DFT results

Crystal  System  Method  Remark  Result
gas-phase reaction HfCpCl3 + SiH(OSiH3)3 → Hf(Si(OSiH3)3)CpCl2 + HCl  second reactant: a molecular model of a hydride; surface modeled: silica  ωB97X-D3(BJ)  -  distance between the newly bonded Hf and Si atoms in the first product 2.68 angstrom; Mayer bond order of the new Hf-Si bond in the first product 0.92; first product's Hirshfeld charge on hafnium 0.49 e; H-Cl distance (new bond, second product) 1.28 angstrom; Mayer bond order of the second product's new hydrogen–chlorine bond 0.99
gaseous Hf(SiCl3)(NMe2)3  -  PBE0-D3(BJ)  -  Hf-Si bond distance, center to ligand 2.730 angstrom; Hf-N bond distance, center to ligand 2.005 angstrom; intrinsic atomic orbital charge on the central Hf 1.17 e; q(Hf) of the central atom from Bader analysis 2.27 e
gaseous Hf(SiCl3)Cl3⁺  doublet, rearranged, cation of: trichloro(trichlorosilyl)hafnium  ωB97X-D3(BJ)  -  Hf–Si separation 3.541 angstrom; shortest d(Hf–Cl) 2.286 angstrom
gaseous Hf(SiMe3)(OMe)3⁻  doublet, anion of: trimethoxo(trimethylsilyl)hafnium  ωB97X-D3(BJ)  the ion is at best metastable  Hf–Si separation 2.768 angstrom; shortest center-to-ligand Hf-O distance 1.985 angstrom; maximum Hf–O distance (central atom to ligand) 1.990 angstrom; min ∠O-Hf-O 104 degrees; maximum O-Hf-O angle 126 degrees; minimum O-Hf-Si angle 90 degrees
gaseous Hf(SiMe3)(OMe)3  name: trimethoxo(trimethylsilyl)hafnium  ωB97X-D3(BJ)  -  Hf–Si separation 2.719 angstrom; r(Hf-O) (center to ligand) 1.924 angstrom; angle subtended at Hf by two O atoms 115 degrees; minimum O-Hf-Si angle 103 degrees; maximum O-Hf-Si angle 104 degrees